First-principles data

the Hf$_3$PtC$_2$ (1 7 0) surface [Cmcm, orthorhombic] was studied in r2SCAN meta-GGA, where its work function Φ equals 3.75 eV.
The (121) surface of W4Al [I4/m] was studied in r2SCAN meta-GGA, where its work function Φ equals 5.04 eV.
the Pd$_6$S (10-11) surface [P-31c, trigonal] was studied in r2SCAN meta-GGA, where its work function Φ equals 4.72 eV.
Within GGA-PBEsol, the Mn$_2$GeC (10-10) surface [P6$_3$/mmc, hexagonal] is found to have a work function Φ of 4.48 eV.
the cobalt monoboride (2 1 0) surface [Pnma, orthorhombic] (no spin) was studied in r2SCAN meta-GGA, where its work function Φ equals 5.33 eV.
the Sc$_3$RuC$_4$ (0 0 1) surface [Immm, orthorhombic] was studied in r2SCAN meta-GGA, where its work function Φ equals 2.16 eV.
Within r2SCAN meta-GGA, the Co$_3$Si (1 1 1) surface [Fm-3m, cubic] is found to have a work function Φ of 4.92 eV.
Within r²SCAN+rVV10, the BiPa$_2$S$_6$ (2 0 1) surface [C2/m, monoclinic] is found to have a work function Φ of 5.01 eV.